Simulation summary

1. SnI₂ (R3̄m): rVV10 polycrystalline shear modulus in the Voigt-Reuss-Hill approximation 7.42 GPa, modulus of elasticity (Hill average) 19.46 GPa, C11 28.26 GPa, C12 12.30 GPa, C13 12.23 GPa, C33 24.89 GPa
2. IrPdSi₂ (Pmn2₁): SevenNet-0 (machine-learned potential) (remark: doubtful: it relaxed to a cell whose proportions differ from the given one's by over 8%) polycrystalline shear modulus in the Voigt-Reuss-Hill approximation 30.87 GPa, modulus of elasticity (Hill average) 86.38 GPa, Poisson's ratio (Hill) 0.399, polycrystalline longitudinal sound velocity 4.290 km s⁻¹, isotropic aggregate V_S 1.757 km s⁻¹, θ_D^el 241.5 K
3. ordered AlAs₀.₂₅P₀.₇₅ (P4̄3m): PET-MAD-S 1.6 (machine-learned potential) polycrystalline shear modulus in the Voigt-Reuss-Hill approximation 45.08 GPa, modulus of elasticity (Hill average) 113.0 GPa, ω_max(Γ) of the simulation cell 421.3 cm-1, mixing enthalpy with respect to F4̄3m AlP and F4̄3m AlAs 5.625 meV atom⁻¹, Poisson's ratio (Hill) 0.253, Vickers hardness H_V from an empirical formula 6.808 GPa
4. Ag (Fm-3m): PET-OMat-S (machine-learned potential) polycrystalline shear modulus in the Voigt-Reuss-Hill approximation 21.85 GPa, modulus of elasticity (Hill average) 60.52 GPa, C11 102.5 GPa, C12 79.89 GPa, C44 33.95 GPa; vs observed: shear modulus 27 GPa (isotropic), Young's modulus 83 GPa (fcc), C11 122.2 GPa (fcc, single crystal, 298 K), C12 90.7 GPa (fcc, single crystal, 298 K, adiabatic), C44 46 GPa (cubic, single crystal, 298 K)
5. ordered Si₀.₅Ge₀.₅O₂ (C222₁): r²SCAN polycrystalline shear modulus in the Voigt-Reuss-Hill approximation 32.72 GPa, modulus of elasticity (Hill average) 62.71 GPa, mixing enthalpy with respect to P41212 SiO₂ and P41212 GeO₂ 11.68 meV atom⁻¹
6. InBP₂ (P3m1): PET-OMat-S (machine-learned potential) polycrystalline shear modulus in the Voigt-Reuss-Hill approximation 43.69 GPa, modulus of elasticity (Hill average) 110.9 GPa, C11 113.1 GPa, C12 34.72 GPa, C13 65.05 GPa, C33 225.5 GPa
7. YGe2TaO8 (I-4m2): MACE-MPA-0 (machine-learned potential) polycrystalline shear modulus in the Voigt-Reuss-Hill approximation 75.60 GPa, modulus of elasticity (Hill average) 199.7 GPa, C11 309.2 GPa, C12 74.41 GPa, C13 131.6 GPa, C33 418.4 GPa
8. Cs₂Li₂BrCl₃ (P4̄m2): revPBE+D3(BJ) polycrystalline shear modulus in the Voigt-Reuss-Hill approximation 7.65 GPa, modulus of elasticity (Hill average) 19.91 GPa, ω_max(Γ) of the simulation cell 390.9 cm-1, Poisson's ratio (Hill) 0.302
9. Pt₃Te₂Se₂S₂ (P1): PET-OMat-S (machine-learned potential) polycrystalline shear modulus in the Voigt-Reuss-Hill approximation 28.16 GPa, modulus of elasticity (Hill average) 68.61 GPa, ω_max(Γ) of the simulation cell 265.6 cm-1, Poisson's ratio (Hill) 0.218, polycrystalline longitudinal sound velocity 2.974 km s⁻¹, isotropic aggregate V_S 1.786 km s⁻¹
10. SnSi₅ (I4̄m2): GGA-PBEsol polycrystalline shear modulus in the Voigt-Reuss-Hill approximation 50.99 GPa, modulus of elasticity (Hill average) 126.6 GPa, C11 158.1 GPa, C12 31.57 GPa, C13 55.73 GPa
11. ordered CsI₀.₇₅Br₀.₂₅ (Pm3̄m): GGA-PBEsol polycrystalline shear modulus in the Voigt-Reuss-Hill approximation 4.68 GPa, modulus of elasticity (Hill average) 12.22 GPa, mixing enthalpy with respect to Fm3̄m CsI and Fm3̄m CsBr 10.31 meV atom⁻¹, Poisson's ratio (Hill) 0.306, polycrystalline longitudinal sound velocity 2.092 km s⁻¹, isotropic aggregate V_S 1.106 km s⁻¹
12. Cr₅Te₃S₅ (Cm): SevenNet-l3i5 (machine-learned potential) polycrystalline shear modulus in the Voigt-Reuss-Hill approximation 25.81 GPa, modulus of elasticity (Hill average) 66.35 GPa, ω_max(Γ) of the simulation cell 291.4 cm-1
13. MgY₂NiCu (Cmmm): PET-OMat-S (machine-learned potential) polycrystalline shear modulus in the Voigt-Reuss-Hill approximation 25.57 GPa, modulus of elasticity (Hill average) 67.57 GPa, ω_max(Γ) of the simulation cell 216.4 cm-1, Poisson's ratio (Hill) 0.321, polycrystalline longitudinal sound velocity 4.348 km s⁻¹, isotropic aggregate V_S 2.232 km s⁻¹
14. ordered In₀.₅Ga₀.₅N (Cm): PET-OMAD-S (machine-learned potential) polycrystalline shear modulus in the Voigt-Reuss-Hill approximation 70.78 GPa, modulus of elasticity (Hill average) 183.7 GPa, Poisson's ratio (Hill) 0.297, Vickers hardness H_V from an empirical formula 10.69 GPa, polycrystalline longitudinal sound velocity 6.097 km s⁻¹, isotropic aggregate V_S 3.274 km s⁻¹
15. Cs2SnBr2I4 (I4/mmm): SevenNet-l3i5+D3(BJ) (machine-learned potential) polycrystalline shear modulus in the Voigt-Reuss-Hill approximation 4.68 GPa, modulus of elasticity (Hill average) 12.47 GPa, C11 21.46 GPa, C12 7.67 GPa, C13 9.52 GPa, C33 15.37 GPa
16. CdZnAl2Ga2O8 (Imm2): MACE-MPA-0 (machine-learned potential) polycrystalline shear modulus in the Voigt-Reuss-Hill approximation 68.17 GPa, modulus of elasticity (Hill average) 179.7 GPa, ω_max(Γ) of the simulation cell 737.0 cm-1, mixing enthalpy with respect to F4̄3m CdZnGa₄O₈ and F4̄3m CdZnAl₄O₈ 6.257 meV atom⁻¹, Poisson's ratio (Hill) 0.318, polycrystalline longitudinal sound velocity 6.833 km s⁻¹